Crystal & Symmetry & Case & Theory & Remark & Result \\
\hline
rhombohedral Cu$_3$TaTeS$_3$ & R3m & - & hybrid DFT (HSE06) & - & E$_{form}$ -0.7 eV per atom \\
orthorhombic KInS$_2$ & P2$_1$2$_1$2$_1$ & - & r2SCAN+rVV10 & - & E$_{form}$ -1.1 eV per atom \\
monoclinic MgNi$_{18}$In$_4$SnN$_6$ & C2/m & - & DFT (r2SCAN) & - & net magnetic moment μ 0.0 μB/atom \\
rhombohedral Ca$_3$GeTe$_4$ & R3m & - & r2SCAN+rVV10 & - & E$_{form}$ -1.4 eV per atom \\
Cd2TiS4 & I-42m & (101) surface & HSE06, as a correction to r2SCAN+rVV10 & - & HSE06 ionisation potential (IP) for the lowest-energy facet 7.18 eV; HSE06 electron affinity 4.67 eV \\
cubic PdInSn & F-43m & - & DFT (r2SCAN) & - & E$_{form}$ -0.4 eV per atom \\
rhombohedral Ba$_2$PtSe & R-3m & - & DFT (r2SCAN) & - & elastic shear modulus 21 GPa; elastic modulus 53 GPa \\
BaLa2CdSe5 & I4/mcm & (102) surface & r2SCAN+rVV10 & - & E$_{surf}$ 0.7 J m⁻² \\
trigonal Mg$_2$CdN$_2$ & P-3m1 & - & r2SCAN+rVV10 & - & computed E$_{gap}$ 1.0 eV \\
orthorhombic TiPt$_2$Zn & Pmmn & (001) slab & DFT (r2SCAN) & - & adsorption energy of intact H$_2$ (r²SCAN) -0.28 eV \\
orthorhombic GaTeCl & Pnma & - & DFT (r2SCAN) & - & high-frequency dielectric constant ε$_∞$ (r2SCAN) 5.28 \\
orthorhombic Pt$_2$GaGe & Pmc2$_1$ & - & DFT (r2SCAN) & - & E$_{form}$ -0.6 eV per atom \\
Mg3BiN & P63/mmc & - & DFT (r2SCAN) & - & mass per unit volume 5.55 g cm⁻³; energy relative to the most stable decomposition products 22 meV/atom; cohesion energy 3.06 eV per atom \\
orthorhombic Cs$_5$RbPtTe$_2$ & Amm2 & (102) slab & r2SCAN+rVV10 & - & E$_{surf}$ 0.3 J m⁻² \\
rocksalt SrSe & Fm-3m & temperature: 300 & r2SCAN+rVV10 & - & phonon thermal conductivity along the c axis at room temperature from r2SCAN Boltzmann transport calculations 17.72 W/mK \\
hexagonal InTa$_2$WSe$_6$ & P-6 & - & the RPA on formation and cohesion (on r2SCAN's orbitals) & - & random-phase-approximation (RPA) formation energy -0.76 eV per atom; cohesive energy in the random-phase approximation 4.89 eV per atom \\
tetragonal Ti$_2$MoBe & P4/mmm & - & DFT (r2SCAN) & - & elastic shear modulus 35 GPa; elastic modulus 97 GPa \\
tetragonal Ba$_2$Ru$_2$Cu$_4$P$_5$ & I4mm & - & DFT (r2SCAN) & - & E$_{form}$ -0.7 eV per atom \\
monoclinic AgAu$_3$Sc$_4$O$_8$ & P2/m & - & DFT (r2SCAN) & - & ionisation energy of a hydrogen-like donor 76.0 meV; donor Bohr radius 6.9 Å; static dielectric constant for point-charge screening 13.2 \\
orthorhombic Cs$_2$ZrSnTe$_4$ & Pbcm & - & r2SCAN+rVV10 & - & elastic shear modulus 17 GPa; elastic modulus 44 GPa \\
hexagonal NaNd$_3$SiS$_7$ & P6$_3$ & (20-21) slab & DFT (r2SCAN) & - & E$_{surf}$ 0.7 J m⁻² \\
tetragonal Li$_2$La$_3$AlTa$_2$O$_{12}$ & I4$_1$/acd & - & DFT (r2SCAN) & - & self-trapping energy of the electron polaron 0.85 eV; electron polaron level below the CBM 1.95 eV; depth of the self-trapped electron level on Ta 1.95 eV \\
BaCa7W8O32 & P-4 & - & r2SCAN, at 300 K with vibrations & - & r2SCAN volume at room temperature including vibrational effects 13.66 Å3/atom \\
K2VSbS5 & P21/m & - & r2SCAN+rVV10 & - & E$_{form}$ -1.0 eV per atom \\
monoclinic CsNaCa$_6$Ge$_2$As$_2$ & P2/m & - & DFT (r2SCAN) & - & net magnetic moment μ 0.0 μB/atom \\
Nb4Ni14TlTe2 & I4/mmm & - & DFT (r2SCAN) & - & E$_{form}$ -0.2 eV per atom \\
La2Sn2O7 & Fd-3m & O vacancy & the study of a defect (r2SCAN, against HSE06's band edges) & - & E$_f$(V_O) at E$_F$ = E$_{VBM}$ + E$_g$/2 in the O-poor limit 0.39 eV \\
monoclinic Ta$_6$C$_5$ & C2/m & (10-1) slab & DFT (r2SCAN) & - & work function 3.6 eV \\
GeSeS & P21/c & - & r2SCAN+rVV10 & - & elastic shear modulus 8 GPa; elastic modulus 22 GPa \\
NiPd3AlSi3 & R3 & - & DFT (r2SCAN) & - & net magnetic moment μ 0.0 μB/atom \\
cubic Ta$_3$Ru$_8$Al$_5$ & Pm-3m & - & DFT (r2SCAN) & - & mass per unit volume 10.86 g cm⁻³; energy relative to the most stable decomposition products -8 meV/atom; cohesion energy 6.58 eV per atom; Fermi-level density of states 0.22 per eV per atom \\
trigonal Dy$_6$H & P-31m & - & DFT (r2SCAN) & 4f moments left out; the magnetic order is undecided & net magnetic moment μ 0.5 μB/atom \\